| compound | symmetry | functional | computed band-gap energy [eV] |
|---|---|---|---|
| C12H22CoN4O6 | P-1 | DFT-HSE06 | 4.7 |
| magnesium zinc selenide (MgZn3Se4) | P-43m | GW (G0W0 from r2SCAN) | 3.1 |
| strontium scandium molybdenum oxide (Sr2ScMoO6) | P-1 | r2SCAN+U | 0.9 |
| C14H14AgN5O3 | P2/c | DFT-HSE06 | 3.0 |
| KTlAu2Te2 | P-3m1 | DFT-HSE06 | 0.0 |
| strontium gallium nitride (Sr2GaN) | Pnma | DFT-HSE06 | 0.0 |
| V5Ru6Zn | Cmmm | DFT-r2SCAN | 0.0 |
| rubidium magnesium nickel fluoride (Rb2MgNiF6) | P4/mmm | DFT-HSE06 | 6.5 |
| Bi2CdO4 | I41/amd | DFT-HSE06 | 4.1 |
| Ag3F6I2Os | C2/m | DFT-r2SCAN | 1.2 |
| Rb2LiBrF6 | Pmmn | DFT-HSE06 | 5.0 |
| BrEuO3Te | Pnma | DFT-r2SCAN | 0.4 |